Computed values

- amorphous 1:4:1 indium-gallium-zinc oxide, H atom (neighbours Zn at 1.77 Å (which has 5 O); nearest O at 2.33 and 2.33 Å; H at 2.25 Å) with the most spin in its sphere at an O vacancy holding two H (charge +1; as two H on metals; the missing O was bonded to 3 Ga and 1 Zn; nearest metals Ga at 1.8 Å, Ga at 2.0 Å, Ga at 2.4 Å, Zn at 2.5 Å and Ga at 3.5 Å): HSE06 on r2SCAN geometries (remark: a learned potential made the glass; the structure isn't a minimum in HSE06; this form is never the stable one in HSE06) integrated s spin density within the atom's PAW sphere 0.293 electrons
- gas-phase reaction AlMe2(OiPr) + HF → AlMeF(OiPr) + CH4: CCSD(T)//PBE0-D3(BJ) (remark: not checked against measurements; the reactants first form a complex; the barrier from the reactants' complex may be much higher) enthalpy of activation at 298 K (one step, relative to separated reactants) -14.5 kJ/mol